{"compound": "cubic gallium(III) arsenide", "system": "substitutional Te impurity at the As site (Te_As), net charge +1 e", "method": "DFT-HSE06", "on-site force constant of Te (in any direction) [eV/Å²]": 8.8}
{"compound": "zinc-blende InP", "space_group": "F-43m", "system": "Te on P's site, charge +1", "method": "DFT-PBEsol", "on-site force constant of Te (in any direction) [eV/Å²]": 7.2}
{"compound": "4H-silicon carbide", "space_group": "P6₃mc", "system": "substitutional Te impurity at the C site (Te_C), 4H, C(k) site, neutral charge state", "method": "DFT-HSE06", "remark": "from a small supercell, whose images affect the defect strongly", "on-site force constant of Te (softest direction) [eV/Å²]": 20.8, "on-site force constant of Te (intermediate direction) [eV/Å²]": 24.9, "on-site force constant of Te (stiffest direction) [eV/Å²]": 25.8}